Computed values

Crystal & Space group & Case & expt. & Theory & Remark & Result \\
\hline
Li$_{2}$TlAlSe$_{4}$ & I-4 & -1% (001) biaxial strain & - & PET-OMAD-S (machine-learned potential) & - & mean atomic volume 24.6 A^3/atom \\
Si$_{2}$CSn & Fmm2 & +2.4% (001) biaxial strain & - & r²SCAN & - & mean atomic volume 19.3 A^3/atom \\
Ge$_{2}$As$_{2}$Te$_{5}$ & P-3m1 & ε_[11-20] = -1.5%, uniaxial & - & rVV10 & without LO-TO splitting & highest phonon wavenumber at q = 0 (without LO–TO splitting) 178 1/cm \\
Ag$_{2}$GeCdCl$_{6}$ & R3 & - & - & r²SCAN & - & E$_{f}$ -0.90 eV/atom \\
B$_{3}$AlP$_{2}$Sb$_{2}$ & P3m1 & - & - & r²SCAN & - & mean atomic volume 17.1 A^3/atom \\
YSc$_{3}$O$_{8}$ & Cm & - & - & LDA & doubtful: it includes the strain energy of another functional's geometry & E$_{f}$ -3.33 eV/atom \\
Al$_{4}$TiSnO$_{10}$ & Amm2 & - & - & MACE-MPA-0 (machine-learned potential) & - & E$_{f}$ -2.88 eV/atom \\
Na$_{2}$GeN$_{2}$ & I4/mmm & +0.75% (100) biaxial strain & - & SOGGA & - & mean atomic volume 16.2 A^3/atom \\
SrCO$_{3}$ & R3m & uniaxial [1-100] strain of +2%, laterally clamped & unstrained SrCO3 (Pnma): static permittivity 8.85 & r²SCAN & - & static dielectric constant ε$_{0}$ 8.4 \\
COTe & R3m & - & - & optPBE-vdW & without LO-TO splitting & highest phonon wavenumber at q = 0 (without LO–TO splitting) 1901 1/cm \\
MgHgTe$_{2}$ & P-4m2 & +1% (001) biaxial strain & - & HSE & - & strain component in the direction normal to (001) -1.351 % \\
Mg$_{2}$HgSeTe$_{2}$ & P1 & - & - & r²SCAN & - & highest Γ-point phonon frequency of the simulation cell 279.2 1/cm \\
SiGe & Iba2 & - & - & HSE12s & - & mean atomic volume 19.4 A^3/atom \\
Ga$_{2}$SSe$_{2}$ & Cm & - & - & SevenNet-0 (machine-learned potential) & - & lowest zone-centre optic mode frequency (negative when imaginary) 37.26 1/cm \\
RbKMgH$_{4}$ & I4mm & external pressure of 15 GPa & - & GGA-PBEsol & - & static dielectric constant ε$_{0}$ 6.2 \\
Hf$_{2}$Au$_{3}$ & P4/nmm & - & - & LDA (VWN) & - & DOS near E$_{F}$ (about ±0.2 eV) 0.366 states/eV per atom \\